DFT results

CaMg [Pm-3m] by r2SCAN → total magnetic moment per atom 0.00 Bohr magnetons per atom
rhombohedral PdSe [No. 166] by r²SCAN+rVV10 → E_form -0.20 eV/atom
fcc La [Fm-3m] by PBE → density 6.26 g/cm3, energy above the convex hull of competing phases 6 meV per atom, E_coh 4.23 eV/atom, DOS at the Fermi level 2.15 per eV per atom; vs measured: density 6.15 g/cm³ (fcc, 293 K); La (P63/mmc): cohesive energy 4.38 eV per atom (standard sublimation enthalpy)
cubic ZrW [No. 221], (110) surface plane by PBE → electron work function 4.06 eV
Th3Si5Te [Ama2] by r²SCAN+rVV10 → E_form -0.74 eV/atom
trigonal NbCu2P2 [No. 164] by LDA → atomic volume 13.9 Å³/atom
trigonal Ni2Ga2Ge [No. 164], (0001) surface plane, non-spin-polarized by r2SCAN → electron work function 5.13 eV
orthorhombic PbHfO4 [No. 65] by DD-r²SCANH with spin-orbit coupling → calculated band-gap energy 3.19 eV
SnS, doped with 10^18.6 cm⁻³ Na, grown at 360 °C with anion share 1 by HSE (33% exact exchange) defect energies in mass action (remark: in holes, at the solubility limit) → base-10 logarithm of the doping limit per cm³ 19.29
BaNiGa3 [I4mm] by r2SCAN → total magnetic moment per atom 0.00 Bohr magnetons per atom
dissolved hydrogen in tungsten containing 1000 parts per million osmium at 300 °C by our DFT code (LDA) → binding energy at the trapping site 0.120 eV, log₁₀ of the apparent diffusion constant in m²·s⁻¹ -8.382, log10 of the effective Sieverts' constant in mol m⁻³ Pa^−0.5 -6.36, log10(permeability, mol/(s·m·Pa^0.5)) -14.74
Nb-doped WS2 (10^20.64 cm⁻³) grown at 1100 °C with an anion share of 0.7 by VASP (PBEsol with hybrid band edges) → log₁₀ of the hole density in cm⁻³ 20.64, acceptor ionization energy 0.186 eV, supersaturation in energy terms 0.140 eV
cubic LaPd [No. 221], (211) surface plane by PBE → E_surf 0.76 J/m^2
tetragonal Zr3PbH5 [No. 129] by r2SCAN → E_form -0.52 eV/atom
H2N–Si(NH)–Si–CH3 dimers at +0.5% strain by VASP (PBE, initial state) → N 1s core-level shift 0.37 eV, Si 2p binding energy shift of the left atom 0.49 eV, Si 2p core-level shift of the right atom 0.03 eV
tetragonal Na2Lu8Au9 [No. 139] by r²SCAN+rVV10 → density 12.86 g/cm3, energy above the convex hull of competing phases 28 meV per atom, E_coh 4.66 eV/atom, DOS at the Fermi level 0.43 per eV per atom